* a-InGaZnO₄ cooled at a rate of 270 × 10¹² K/s, Ga atom (bonded to 5 O at 1.86 to 2.08 Å), defect-free, melt-quenched sample 1: HSE06 on r2SCAN geometries (remark: such values missed their lab check; a learned potential made the glass) ⁷¹Ga quadrupolar coupling constant C_Q 17.2 MHz